Computed values

When SrAu<sub>2</sub>O<sub>4</sub> [I4<sub>1</sub>/a] is calculated with DFT (r2SCAN) (remark: without LO-TO splitting), the maximum zone-center phonon frequency (no LO-TO splitting) is 624 cm-1.
We ran r2SCAN+rVV10 on Nb<sub>4</sub>H<sub>3</sub>Se<sub>2</sub>S<sub>6</sub> [P-6m2] and found that its net transport spin polarization along the majority-spin direction is 27 %, its root-mean-square Fermi speed ⟨v_F²⟩^(1/2) is 1.62 10⁵ m/s, its minimum plasma frequency over all directions is 0.14 eV, its bulk resistivity times mean free path, ρ<sub>0λ</sub> is 149.1 10⁻¹⁶ Ω m², its ρλ along the best axis is 101.6 10⁻¹⁶ Ω m² and its ħω_p,a is 1.04 eV.